anti-PbCl2-type Cs2Se, initial space group P21/c / r2SCAN meta-GGA / energy of formation -1.28 eV per atom